* V_O in a-In-Ge-O (In:Ge = 5:1), averaged over 9 O sites, each coordinated by 4 In: hybrid DFT (HSE06) (remark: a learned potential made the glass; not checked against measurements; the RPA puts such levels lower in energy; some of its traps are shallow in r2SCAN, and may ionise in a larger cell; leaves out sites that trap nothing; at some sites another trap is over 1 eV lower) transition level below conduction band (+2/0) -0.53 eV, transition level below conduction band (+2/0, after any downhill hop at each charge) -0.67 eV